DFT results

free-standing rutile (P42/mnm) TiO2(110) slab with 6 cation layers, p(2×1), clean surfaces, 2 Sc on Ti sites plus 1 O vacancy per 38 Å², dopants one cation layer below the surface
functional: PBEsol on r²SCAN+rVV10 geometries
remark: not checked against measurements
solution energy (taking up bixbyite Sc2O3 and giving off rutile TiO2): 0.832 eV per Sc
doping-induced change in the vacuum level difference (dopant-side surface minus opposite surface): -0.41 eV